| formula | space group | case | method | remark | result |
|---|---|---|---|---|---|
| ZrCd | #129 | r2SCAN lattice parameters and atomic positions | r2SCAN with spin–orbit coupling + Boltzmann transport with a constant relaxation time | the same calculation in r2SCAN missed its lab check on Hall coefficients for a constant mean free path; a component's sign depends on the scattering that is assumed | ordinary weak-field Hall coefficient at 295 K (negative if electron-like) (field along a) 5.86 ×10⁻¹⁰ m³/C; ordinary weak-field Hall coefficient at 295 K (negative if electron-like) (field along c) 0.236 ×10⁻¹⁰ m³/C; ordinary weak-field Hall coefficient at 295 K (negative if electron-like) (averaged over directions) 3.99 ×10⁻¹⁰ m³/C |
| ε-Ti2N | P42/mnm | - | r2SCAN + Boltzmann transport with electron-phonon scattering | this method missed its lab check on Hall coefficients for a constant mean free path; so anisotropic that a polycrystal's value can lie far from the mean | ordinary weak-field Hall coefficient at 295 K (negative if electron-like) (field along a) -2.70 ×10⁻¹⁰ m³/C; ordinary weak-field Hall coefficient at 295 K (negative if electron-like) (field along c) 13.9 ×10⁻¹⁰ m³/C; ordinary weak-field Hall coefficient at 295 K (negative if electron-like) (averaged over directions) 2.84 ×10⁻¹⁰ m³/C; phonon-limited Hall mobility at 295 K (from the means over directions) 12 cm²/(V s) |
| L21 ScNi$_{2}$Ga | - | r2SCAN lattice parameters and atomic positions | r2SCAN with spin–orbit coupling + Boltzmann transport with a constant mean free path | the same calculation in r2SCAN missed its lab check | ordinary weak-field Hall coefficient at 295 K (negative if electron-like) 1.11 ×10⁻¹⁰ m³/C |
| CaPdPb | Pnma | r2SCAN structure, axes b < a < c | HSE06 + Boltzmann transport with a constant relaxation time | the same calculation in r2SCAN missed its lab check on Hall coefficients for a constant mean free path | ordinary weak-field Hall coefficient at 295 K (negative if electron-like) (field along a) 0.181 ×10⁻¹⁰ m³/C; ordinary weak-field Hall coefficient at 295 K (negative if electron-like) (field along b) -4.05 ×10⁻¹⁰ m³/C; ordinary weak-field Hall coefficient at 295 K (negative if electron-like) (field along c) -4.57 ×10⁻¹⁰ m³/C; ordinary weak-field Hall coefficient at 295 K (negative if electron-like) (averaged over directions) -2.81 ×10⁻¹⁰ m³/C |
| AuIn2 | Fm-3m | - | r2SCAN + Boltzmann transport with electron-phonon scattering | this method missed its lab check on Hall coefficients for a constant mean free path | ordinary weak-field Hall coefficient at 295 K (negative if electron-like) 1.75 ×10⁻¹⁰ m³/C; phonon-limited Hall mobility at 295 K 23 cm²/(V s) |
| Y$_{2}$MgCu$_{2}$ | #127 | r2SCAN lattice parameters and atomic positions | r2SCAN + Boltzmann transport with a constant relaxation time | this method missed its lab check on Hall coefficients for a constant mean free path; the mean Hall coefficient's sign depends on the scattering that is assumed | ordinary weak-field Hall coefficient at 295 K (negative if electron-like) (field along a) 0.461 ×10⁻¹⁰ m³/C; ordinary weak-field Hall coefficient at 295 K (negative if electron-like) (field along c) 0.883 ×10⁻¹⁰ m³/C; ordinary weak-field Hall coefficient at 295 K (negative if electron-like) (averaged over directions) 0.602 ×10⁻¹⁰ m³/C |
| Ni$_{3}$Sn$_{4}$ | #12 | r²SCAN geometry, b < c < a setting | PBEsol + Boltzmann transport with a constant relaxation time | the same calculation in r2SCAN missed its lab check on Hall coefficients for a constant mean free path; so anisotropic that a polycrystal's value can lie far from the mean | ordinary weak-field Hall coefficient at 295 K (negative if electron-like) (averaged over directions) 3.01 ×10⁻¹⁰ m³/C |
| LaIrIn$_{2}$ | #63 | geometry optimized at the r²SCAN level, axis convention a < c < b | r2SCAN + Boltzmann transport with a constant relaxation time | this method missed its lab check on Hall coefficients for a constant mean free path; the mean Hall coefficient's sign depends on the scattering that is assumed | ordinary weak-field Hall coefficient at 295 K (negative if electron-like) (field along a) -2.82 ×10⁻¹⁰ m³/C; ordinary weak-field Hall coefficient at 295 K (negative if electron-like) (field along b) 3.36 ×10⁻¹⁰ m³/C; ordinary weak-field Hall coefficient at 295 K (negative if electron-like) (field along c) 0.337 ×10⁻¹⁰ m³/C; ordinary weak-field Hall coefficient at 295 K (negative if electron-like) (averaged over directions) 0.291 ×10⁻¹⁰ m³/C |
| ZrPtAl | #189 | r2SCAN lattice parameters and atomic positions | HSE06 + Boltzmann transport with a constant mean free path | the same calculation in r2SCAN missed its lab check; so anisotropic that a polycrystal's value can lie far from the mean | ordinary weak-field Hall coefficient at 295 K (negative if electron-like) (field along a) 5.99 ×10⁻¹⁰ m³/C; ordinary weak-field Hall coefficient at 295 K (negative if electron-like) (field along c) 6.29 ×10⁻¹⁰ m³/C; ordinary weak-field Hall coefficient at 295 K (negative if electron-like) (averaged over directions) 6.09 ×10⁻¹⁰ m³/C |
| Ti$_{2}$PbC MAX phase | - | r2SCAN lattice parameters and atomic positions | PBEsol + Boltzmann transport with a constant mean free path | the same calculation in r2SCAN missed its lab check; so anisotropic that a polycrystal's value can lie far from the mean | ordinary weak-field Hall coefficient at 295 K (negative if electron-like) (field along a) -2.86 ×10⁻¹⁰ m³/C; ordinary weak-field Hall coefficient at 295 K (negative if electron-like) (field along c) -2.22 ×10⁻¹⁰ m³/C; ordinary weak-field Hall coefficient at 295 K (negative if electron-like) (averaged over directions) -2.64 ×10⁻¹⁰ m³/C |
| antimony (Sb) | #221 | r2SCAN lattice parameters and atomic positions | LAK + Boltzmann transport with a constant relaxation time | the same calculation in r2SCAN missed its lab check on Hall coefficients for a constant mean free path; without dispersion, so weakly bound layers or chains may lie too far apart; the lattice has imaginary phonons at 295 K in one or more functionals | ordinary weak-field Hall coefficient at 295 K (negative if electron-like) 0.330 ×10⁻¹⁰ m³/C |
| LaGeI | #164 | r2SCAN lattice parameters and atomic positions | HSE06 + Boltzmann transport with a constant mean free path | the same calculation in r2SCAN missed its lab check; without dispersion, so weakly bound layers or chains may lie too far apart; so anisotropic that a polycrystal's value can lie far from the mean; numerically unsure, as it hardly conducts in one direction | ordinary weak-field Hall coefficient at 295 K (negative if electron-like) (field along a) -17.7 ×10⁻¹⁰ m³/C; ordinary weak-field Hall coefficient at 295 K (negative if electron-like) (field along c) -16.1 ×10⁻¹⁰ m³/C; ordinary weak-field Hall coefficient at 295 K (negative if electron-like) (averaged over directions) -17.2 ×10⁻¹⁰ m³/C |
| LaTiGe$_{3}$ | #194 | r2SCAN lattice parameters and atomic positions | r2SCAN + Boltzmann transport with a constant mean free path | this method missed its lab check; a component's sign depends on the scattering that is assumed | ordinary weak-field Hall coefficient at 295 K (negative if electron-like) (field along a) -3.71 ×10⁻¹⁰ m³/C; ordinary weak-field Hall coefficient at 295 K (negative if electron-like) (field along c) -7.91 ×10⁻¹⁰ m³/C; ordinary weak-field Hall coefficient at 295 K (negative if electron-like) (averaged over directions) -5.11 ×10⁻¹⁰ m³/C |
| Hf$_{2}$CuSb$_{3}$ | #115 | r2SCAN lattice parameters and atomic positions | r2SCAN + Boltzmann transport with a constant mean free path | this method missed its lab check; a component's sign depends on the scattering that is assumed; the bands' parts of the mean Hall coefficient nearly cancel, so unequal scattering could change even its sign; so anisotropic that a polycrystal's value can lie far from the mean | ordinary weak-field Hall coefficient at 295 K (negative if electron-like) (field along a) -1.29 ×10⁻¹⁰ m³/C; ordinary weak-field Hall coefficient at 295 K (negative if electron-like) (field along c) 2.95 ×10⁻¹⁰ m³/C; ordinary weak-field Hall coefficient at 295 K (negative if electron-like) (averaged over directions) 0.126 ×10⁻¹⁰ m³/C |
| copper germanium sulfide (Cu$_{2}$GeS$_{3}$) | #44 | geometry optimized at the r²SCAN level, axis convention a < c < b | PBEsol + Boltzmann transport with a constant mean free path | the same calculation in r2SCAN missed its lab check; its Fermi surface is small, so slight doping could change this greatly; it has a gap, or nearly one, in some functional, so may be no metal; a component's sign depends on the scattering that is assumed; so anisotropic that a polycrystal's value can lie far from the mean | ordinary weak-field Hall coefficient at 295 K (negative if electron-like) (field along a) -243 ×10⁻¹⁰ m³/C; ordinary weak-field Hall coefficient at 295 K (negative if electron-like) (field along b) 136 ×10⁻¹⁰ m³/C; ordinary weak-field Hall coefficient at 295 K (negative if electron-like) (field along c) -170 ×10⁻¹⁰ m³/C; ordinary weak-field Hall coefficient at 295 K (negative if electron-like) (averaged over directions) -92.6 ×10⁻¹⁰ m³/C |
| YRuB$_{2}$ | #62 | geometry optimized at the r²SCAN level, axis convention b < a < c | PBEsol + Boltzmann transport with a constant relaxation time | the same calculation in r2SCAN missed its lab check on Hall coefficients for a constant mean free path | ordinary weak-field Hall coefficient at 295 K (negative if electron-like) (field along a) 5.63 ×10⁻¹⁰ m³/C; ordinary weak-field Hall coefficient at 295 K (negative if electron-like) (field along b) 5.57 ×10⁻¹⁰ m³/C; ordinary weak-field Hall coefficient at 295 K (negative if electron-like) (field along c) 5.13 ×10⁻¹⁰ m³/C; ordinary weak-field Hall coefficient at 295 K (negative if electron-like) (averaged over directions) 5.44 ×10⁻¹⁰ m³/C |
| LaRu2P2 | I4/mmm | r2SCAN structure | PBEsol + Boltzmann transport with a constant relaxation time | the same calculation in r2SCAN missed its lab check on Hall coefficients for a constant mean free path | ordinary weak-field Hall coefficient at 295 K (negative if electron-like) (field along a) 1.77 ×10⁻¹⁰ m³/C; ordinary weak-field Hall coefficient at 295 K (negative if electron-like) (field along c) -4.40 ×10⁻¹⁰ m³/C; ordinary weak-field Hall coefficient at 295 K (negative if electron-like) (averaged over directions) -0.284 ×10⁻¹⁰ m³/C |
| ScPd | Pm-3m | r2SCAN structure | HSE06 + Boltzmann transport with a constant relaxation time | the same calculation in r2SCAN missed its lab check on Hall coefficients for a constant mean free path | ordinary weak-field Hall coefficient at 295 K (negative if electron-like) -0.329 ×10⁻¹⁰ m³/C |
| monoclinic niobium ditelluride | #12 | r²SCAN geometry, b < c < a setting | HSE06 + Boltzmann transport with a constant mean free path | the same calculation in r2SCAN missed its lab check; without dispersion, so weakly bound layers or chains may lie too far apart; so anisotropic that a polycrystal's value can lie far from the mean | ordinary weak-field Hall coefficient at 295 K (negative if electron-like) (averaged over directions) 1.21 ×10⁻¹⁰ m³/C |
| Na$_{3}$Pt$_{4}$Ge$_{4}$ | #217 | r2SCAN lattice parameters and atomic positions | PBEsol + Boltzmann transport with a constant mean free path | the same calculation in r2SCAN missed its lab check | ordinary weak-field Hall coefficient at 295 K (negative if electron-like) 1.92 ×10⁻¹⁰ m³/C |
| YMgAl | P-62m | r2SCAN structure | r2SCAN with spin–orbit coupling + Boltzmann transport with a constant mean free path | the same calculation in r2SCAN missed its lab check; the mean Hall coefficient's sign depends on the scattering that is assumed; so anisotropic that a polycrystal's value can lie far from the mean | ordinary weak-field Hall coefficient at 295 K (negative if electron-like) (field along a) -38.1 ×10⁻¹⁰ m³/C; ordinary weak-field Hall coefficient at 295 K (negative if electron-like) (field along c) -7.49 ×10⁻¹⁰ m³/C; ordinary weak-field Hall coefficient at 295 K (negative if electron-like) (averaged over directions) -27.9 ×10⁻¹⁰ m³/C |
| BaRh$_{3}$Pb$_{6}$ | #63 | after r2SCAN structural relaxation, unit cell with c < a < b | PBEsol + Boltzmann transport with a constant relaxation time | the same calculation in r2SCAN missed its lab check on Hall coefficients for a constant mean free path; the mean Hall coefficient's sign depends on the scattering that is assumed; so anisotropic that a polycrystal's value can lie far from the mean | ordinary weak-field Hall coefficient at 295 K (negative if electron-like) (field along a) 2.60 ×10⁻¹⁰ m³/C; ordinary weak-field Hall coefficient at 295 K (negative if electron-like) (field along b) 4.27 ×10⁻¹⁰ m³/C; ordinary weak-field Hall coefficient at 295 K (negative if electron-like) (field along c) 1.82 ×10⁻¹⁰ m³/C; ordinary weak-field Hall coefficient at 295 K (negative if electron-like) (averaged over directions) 2.90 ×10⁻¹⁰ m³/C |
| Lu$_{7}$Te | #63 | r²SCAN geometry, a < b < c setting | PBEsol + Boltzmann transport with a constant mean free path | the same calculation in r2SCAN missed its lab check; a lower, magnetic state may exist; so anisotropic that a polycrystal's value can lie far from the mean | ordinary weak-field Hall coefficient at 295 K (negative if electron-like) (field along a) -25.7 ×10⁻¹⁰ m³/C; ordinary weak-field Hall coefficient at 295 K (negative if electron-like) (field along b) -0.860 ×10⁻¹⁰ m³/C; ordinary weak-field Hall coefficient at 295 K (negative if electron-like) (field along c) -3.50 ×10⁻¹⁰ m³/C; ordinary weak-field Hall coefficient at 295 K (negative if electron-like) (averaged over directions) -10.0 ×10⁻¹⁰ m³/C |
| Ta$_{6}$Zn$_{7}$ | #166 | r2SCAN lattice parameters and atomic positions | LAK + Boltzmann transport with a constant mean free path | the same calculation in r2SCAN missed its lab check | ordinary weak-field Hall coefficient at 295 K (negative if electron-like) (field along a) -0.220 ×10⁻¹⁰ m³/C; ordinary weak-field Hall coefficient at 295 K (negative if electron-like) (field along c) -32.1 ×10⁻¹⁰ m³/C; ordinary weak-field Hall coefficient at 295 K (negative if electron-like) (averaged over directions) -10.8 ×10⁻¹⁰ m³/C |
| ZrNiP$_{2}$ | #129 | r2SCAN lattice parameters and atomic positions | HSE06 + Boltzmann transport with a constant relaxation time | the same calculation in r2SCAN missed its lab check on Hall coefficients for a constant mean free path; a component's sign depends on the scattering that is assumed; so anisotropic that a polycrystal's value can lie far from the mean | ordinary weak-field Hall coefficient at 295 K (negative if electron-like) (field along a) -2.73 ×10⁻¹⁰ m³/C; ordinary weak-field Hall coefficient at 295 K (negative if electron-like) (field along c) -2.39 ×10⁻¹⁰ m³/C; ordinary weak-field Hall coefficient at 295 K (negative if electron-like) (averaged over directions) -2.62 ×10⁻¹⁰ m³/C |
| dinickel boride (Ni$_{2}$B) | #140 | r2SCAN lattice parameters and atomic positions | LAK + Boltzmann transport with a constant mean free path | the same calculation in r2SCAN missed its lab check | ordinary weak-field Hall coefficient at 295 K (negative if electron-like) (field along a) 1.19 ×10⁻¹⁰ m³/C; ordinary weak-field Hall coefficient at 295 K (negative if electron-like) (field along c) -0.995 ×10⁻¹⁰ m³/C; ordinary weak-field Hall coefficient at 295 K (negative if electron-like) (averaged over directions) 0.458 ×10⁻¹⁰ m³/C |
| MgGa | #88 | r2SCAN lattice parameters and atomic positions | r2SCAN with spin–orbit coupling + Boltzmann transport with a constant relaxation time | the same calculation in r2SCAN missed its lab check on Hall coefficients for a constant mean free path | ordinary weak-field Hall coefficient at 295 K (negative if electron-like) (field along a) -0.088 ×10⁻¹⁰ m³/C; ordinary weak-field Hall coefficient at 295 K (negative if electron-like) (field along c) 1.83 ×10⁻¹⁰ m³/C; ordinary weak-field Hall coefficient at 295 K (negative if electron-like) (averaged over directions) 0.552 ×10⁻¹⁰ m³/C |
| LiRuIn$_{2}$ | #225 | - | RPBE + Boltzmann transport with electron-phonon scattering | the same calculation in r2SCAN missed its lab check on Hall coefficients for a constant mean free path | ordinary weak-field Hall coefficient at 295 K (negative if electron-like) 0.462 ×10⁻¹⁰ m³/C; phonon-limited Hall mobility at 295 K 3.9 cm²/(V s) |
| PtPb$_{3}$Bi | #136 | r2SCAN lattice parameters and atomic positions | r2SCAN with spin–orbit coupling + Boltzmann transport with a constant mean free path | the same calculation in r2SCAN missed its lab check; without dispersion, so weakly bound layers or chains may lie too far apart; the mean Hall coefficient's sign depends on the scattering that is assumed | ordinary weak-field Hall coefficient at 295 K (negative if electron-like) (field along a) -0.560 ×10⁻¹⁰ m³/C; ordinary weak-field Hall coefficient at 295 K (negative if electron-like) (field along c) -5.25 ×10⁻¹⁰ m³/C; ordinary weak-field Hall coefficient at 295 K (negative if electron-like) (averaged over directions) -2.12 ×10⁻¹⁰ m³/C |
| CaNiGe$_{2}$ | #63 | after r2SCAN structural relaxation, unit cell with c < a < b | r2SCAN with spin–orbit coupling + Boltzmann transport with a constant relaxation time | the same calculation in r2SCAN missed its lab check on Hall coefficients for a constant mean free path; a component's sign depends on the scattering that is assumed | ordinary weak-field Hall coefficient at 295 K (negative if electron-like) (field along a) 2.71 ×10⁻¹⁰ m³/C; ordinary weak-field Hall coefficient at 295 K (negative if electron-like) (field along b) 0.240 ×10⁻¹⁰ m³/C; ordinary weak-field Hall coefficient at 295 K (negative if electron-like) (field along c) 1.14 ×10⁻¹⁰ m³/C; ordinary weak-field Hall coefficient at 295 K (negative if electron-like) (averaged over directions) 1.36 ×10⁻¹⁰ m³/C |
| La$_{2}$Zn$_{3}$Ge$_{6}$ | #63 | after r2SCAN structural relaxation, unit cell with c < a < b | PBEsol + Boltzmann transport with a constant relaxation time | the same calculation in r2SCAN missed its lab check on Hall coefficients for a constant mean free path; so anisotropic that a polycrystal's value can lie far from the mean | ordinary weak-field Hall coefficient at 295 K (negative if electron-like) (field along a) -5.96 ×10⁻¹⁰ m³/C; ordinary weak-field Hall coefficient at 295 K (negative if electron-like) (field along b) 8.09 ×10⁻¹⁰ m³/C; ordinary weak-field Hall coefficient at 295 K (negative if electron-like) (field along c) -17.3 ×10⁻¹⁰ m³/C; ordinary weak-field Hall coefficient at 295 K (negative if electron-like) (averaged over directions) -5.06 ×10⁻¹⁰ m³/C |
| La4MgIr | F-43m | r2SCAN structure | r2SCAN + Boltzmann transport with a constant mean free path | this method missed its lab check; the bands' parts of the mean Hall coefficient nearly cancel, so unequal scattering could change even its sign | ordinary weak-field Hall coefficient at 295 K (negative if electron-like) -5.68 ×10⁻¹⁰ m³/C |